{"formula": "La5Ga2P", "sg": "Pnma, no. 62", "xc": "r2SCAN", "states at the Fermi level per eV per atom of its element (La 5d)": 0.75, "states at the Fermi level per eV per atom of its element (La 4f)": 0.083, "states at the Fermi level per eV per atom of its element (Ga 4s)": 0.026, "states at the Fermi level per eV per atom of its element (Ga 4p)": 0.60, "states at the Fermi level per eV per atom of its element (P 3p)": 0.073}
{"formula": "BaZnGaAl2", "sg": "I4mm, no. 107", "xc": "r2SCAN", "mean Bader basin volume (Ba) [Å³]": 25.9, "mean Bader basin volume (Zn) [Å³]": 23.4, "mean Bader basin volume (Ga) [Å³]": 27.4, "mean Bader basin volume (Al) [Å³]": 17.2}
{"formula": "Mo4SnGeC2", "sg": "P-6m2, no. 187", "xc": "r2SCAN", "electrons per atom (filled shells, Mo 4d)": 5.2, "band centre from the Fermi level (filled shells, Mo 4d) [eV]": -3.55, "electrons per atom (filled shells, Sn 5s)": 1.4, "band centre from the Fermi level (filled shells, Sn 5s) [eV]": -8.03, "electrons per atom (filled shells, Sn 5p)": 2.6, "band centre from the Fermi level (filled shells, Sn 5p) [eV]": -4.05}
{"formula": "RbAgNiCl6", "sg": "P312, no. 149", "xc": "r2SCAN+U+rVV10 shifted to the HSE06 gap", "calculated onset above band gap [eV]": 0.22, "onset of direct absorption at 10 per μm [eV]": 1.91, "direct absorption at 589 nm [per μm]": 26, "efficiency of an ideal solar cell 0.5 μm thick by direct absorption [%]": 21.4}
{"formula": "RbCoHfS3", "sg": "P21/m", "xc": "r2SCAN", "nearest neighbours (Co–S) [Å]": 2.28, "nearest neighbours (Hf–S) [Å]": 2.50, "nearest neighbours (Rb–S) [Å]": 3.29}
{"formula": "Ti2MoP2", "sg": "P4/mbm", "xc": "r2SCAN", "calculated band gap [eV]": 0.00}
{"formula": "MgNb2Ir3Sb3", "sg": "Cc, no. 9", "xc": "r2SCAN + spin-orbit coupling", "valence spin splitting [meV]": 60, "conduction spin splitting [meV]": 0.00, "conduction spin splitting coefficient α [eV Å]": 0.08}
{"formula": "RbBaAsS4", "sg": "P21/m", "xc": "HSE06", "calculated least direct gap [eV]": 2.92, "calculated band gap with spin-orbit coupling [eV]": 2.92}
{"formula": "Rh2NiGa", "sg": "Fm-3m, no. 225", "xc": "r2SCAN", "electrons per atom (filled shells, Ga 4p)": 2.3, "band centre from the Fermi level (filled shells, Ga 4p) [eV]": -4.18}
{"formula": "Mg4Au2In", "sg": "R-3m", "xc": "r2SCAN", "wavelength (dip in reflectance) [nm]": 690, "reflectance (dip in reflectance) [%]": 70}
{"formula": "Ag2PbPuBr8", "sg": "P-1", "xc": "r2SCAN+rVV10", "volume [Å³ per atom]": 31.1}
{"formula": "C22H40N10O8", "sg": "P-1, no. 2", "xc": "r2SCAN+rVV10", "electron mass (at 8° from c) [m_e]": 5.9, "electron mass (at 7° from a) [m_e]": 11, "electron mass (at 4° from the normal to the ac plane) [m_e]": 22}
{"formula": "TlBiOSe", "sg": "P4/nmm, no. 129", "xc": "r2SCAN", "r2SCAN gap without the coupling [eV]": 0.69}
{"formula": "NbMoSi", "sg": "Pnma, no. 62", "xc": "r2SCAN", "colour CIELAB (L*)": 78, "colour CIELAB (a*)": -1, "colour CIELAB (b*)": 1, "colour CIELAB (C*)": 2}
{"formula": "Y8Ge3AsS4", "sg": "R-3m, no. 166", "xc": "r2SCAN", "volume [Å³ per atom]": 23.5}
{"formula": "YPd4P2", "sg": "Cmmm, no. 65", "xc": "r2SCAN", "resistivity times mean free path along worst axis [×10⁻¹⁶ Ω m²]": 17.5}
{"formula": "MgIn8", "sg": "I4/mmm, no. 139", "xc": "r2SCAN", "shear modulus [GPa]": 5.9, "Young's modulus [GPa]": 16.8, "Poisson ratio": 0.44, "density [g/cm³]": 6.86, "hydrostatic bulk modulus [GPa]": 44.0, "universal anisotropy index": 0.20}
{"formula": "C16H14O6Zn", "sg": "P2_1, no. 4", "xc": "r2SCAN+rVV10 shifted to the HSE06 gap", "refractive index at 589 nm (along b)": 1.72, "refractive index at 589 nm (at 21° from a)": 1.79, "refractive index at 589 nm (at 28° from c)": 2.27}
{"formula": "Ca3IrGa3Ge2", "sg": "P-62m, no. 189", "xc": "r2SCAN", "wavelength (dip in reflectance) [nm]": 400, "reflectance (dip in reflectance) [%]": 43}
{"formula": "TiReSi", "sg": "P-62m, no. 189", "xc": "r2SCAN", "states at the Fermi level per eV per atom of its element (Ti 3d)": 0.26, "states at the Fermi level per eV per atom of its element (Re 5d)": 0.27, "states at the Fermi level per eV per atom of its element (Si 3p)": 0.054}
{"formula": "K4OsO6", "sg": "R-3c, no. 167", "xc": "r2SCAN", "calculated least direct gap with spin-orbit coupling [eV]": 1.75}
{"formula": "Pa2MgSb2N2", "sg": "C2/m, no. 12", "xc": "r2SCAN shifted to the HSE06 gap", "refractive index at long wavelengths": 4.58, "electronic permittivity": 21.0, "refractive index at 589 nm": 3.78, "birefringence at long wavelengths": 0.325, "birefringence at 589 nm": 0.720, "onset of direct absorption at 1 per μm [eV]": 0.72}
{"formula": "Y2NiPtO6", "sg": "P21/c", "xc": "r2SCAN+U", "calculated band gap [eV]": 2.20}
{"formula": "NiRh4AuGa2", "sg": "P4/mmm", "xc": "r2SCAN", "sizes of spin moments (with spin-orbit coupling, Ni) [μB]": 1.10, "sizes of spin moments (with spin-orbit coupling, Rh) [μB]": 0.45, "net spin moment (with spin-orbit coupling) [μB per formula unit]": 2.74}